## Fe<sub>6</sub>GeIr (space group R-3m)
DFT-r2SCAN results
plasma frequency: 4.98 eV
square root of the mean-square Fermi velocity: 4.33 ×10⁵ m/s
λ × ρ<sub>0</sub>: 11.2 ×10⁻¹⁶ Ω m²
smallest principal plasma frequency: 4.65 eV
largest principal value of ω<sub>p</sub>: 5.14 eV
electrical resistivity times electron mean free path (ρ·λ) for transport along the best axis: 10.3 ×10⁻¹⁶ Ω m²

## BrI<sub>2</sub>K<sub>7</sub>O<sub>2</sub> (space group I4/mmm)
r²SCAN+rVV10 results
volume: 30.9 Å³ per atom

## Br<sub>2</sub>O<sub>2</sub>Pb (space group C2/m)
DFT-HSE06 results
max. abs. magnetic moment per O atom (within atomic spheres): 0.57 Bohr magnetons

## In<sub>6</sub>Sn<sub>2</sub>Sr (space group P4/mmm)
DFT-r2SCAN results
ε′(633 nm): -25
imaginary dielectric function ε<sub>2</sub>(633 nm): 24

## Ga<sub>2</sub>GeY<sub>5</sub> (space group I4/mcm)
DFT-r2SCAN results
4d-projected electron count per Y site in the occupied bands: 2.0
occupied Y 4d band center relative to the Fermi level: -1.68 eV
4s-projected electron count per Ga site in the occupied bands: 1.1
occupied Ga 4s band center relative to the Fermi level: -6.43 eV
4p-projected electron count per Ga site in the occupied bands: 2.5
occupied Ga 4p band center relative to the Fermi level: -1.81 eV

## CH4NaO7P2Sm (space group P21/c)
r²SCAN+rVV10 results
B/G: 1.65
longitudinal elastic wave velocity (v<sub>l</sub>): 5.60 km/s
v<sub>t</sub>: 3.25 km/s
mean sound speed: 3.60 km/s
θ<sub>Debye</sub>: 493 K
κ<sub>min</sub>: 1.4 W m⁻¹ K⁻¹

## CuO<sub>4</sub>Y<sub>2</sub> (space group Cmce)
r²SCAN shifted to the HSE06 gap results
long-wavelength index of refraction: 2.17
clamped-ion dielectric permittivity ε(∞): 4.70
refractive index at 589 nm: 2.30
static electronic birefringence: 0.399
refractive-index anisotropy at 589 nm: 0.547
constringence: 9.7

## As<sub>3</sub>Cd<sub>4</sub>K (space group R-3m)
r²SCAN+rVV10 results
ε′(633 nm): 8.6
imaginary dielectric function ε<sub>2</sub>(633 nm): 9.0

## Ra3Fe3TaSi2O14 (space group P321)
DFT-HSE06 results
max. abs. magnetic moment per Fe atom (within atomic spheres): 3.84 Bohr magnetons
max. abs. magnetic moment per O atom (within atomic spheres): 0.16 Bohr magnetons

## Br<sub>6</sub>InPu<sub>2</sub> (space group P-31m)
r²SCAN+U results
calculated lowest direct bandgap: 0.24 eV
calculated band gap with SOC: 0.23 eV

## Ge<sub>10</sub>Li<sub>8</sub>Nd<sub>7</sub> (space group Cmmm)
DFT-r2SCAN results
CIE 1976 lightness: 74
a* (CIELAB colour): 0.00
CIE b*: 1
C*: 1

## Cu<sub>2</sub>NbPd<sub>5</sub> (space group I4/mmm)
DFT-r2SCAN results
niobium 4d density of states at the Fermi energy per eV per niobium atom: 0.59
palladium 4d density of states at the Fermi energy per eV per palladium atom: 0.14
copper 3d density of states at the Fermi energy per eV per copper atom: 0.13

## Cs<sub>2</sub>Li<sub>2</sub>NbTe<sub>4</sub> (space group C222)
r²SCAN+rVV10 results
magnitude of the spin contribution to the niobium magnetic moment in the presence of SOC: 0.69 Bohr magnetons
total spin magnetic moment with spin-orbit coupling: 1.00 μB per formula unit

## LaPd<sub>2</sub>Y<sub>2</sub> (space group P4/mbm)
DFT-r2SCAN results
volume: 25.0 Å³ per atom

## Al<sub>3</sub>GaLa<sub>2</sub>Pd<sub>4</sub> (space group P-4m2)
DFT-r2SCAN results
reflectivity (450 nm): 49 %
reflectivity (550 nm): 60 %
reflectivity (633 nm): 66 %
reflectivity (650 nm): 67 %

## V2FeRu (space group P4/mmm)
DFT-r2SCAN results
CIE 1976 lightness: 80
a* (CIELAB colour): 1
CIE b*: -5
C*: 5